Calculated properties

According to r2SCAN with HSE06 band edges, interstitial S in Mg3SeS2 (Immm) (in the growth that favours it most) has a formation energy at the VBM for charge state +2 of 1.83 eV, a formation energy at the VBM for charge state +1 of 1.80 eV, a formation energy at the VBM for charge state 0 of 2.42 eV and a formation energy at the VBM for charge state -1 of 6.52 eV.
According to r2SCAN with HSE06 band edges, the V$_{\mathrm{Pd}}$ defect in orthorhombic calcium palladium oxide Ca$_2$PdO$_4$ (Pbam) (Δμ from equilibrium with the host's decomposition products) (remark: further charges may be stable) has a formation energy at the VBM for charge state -4 of 12.29 eV.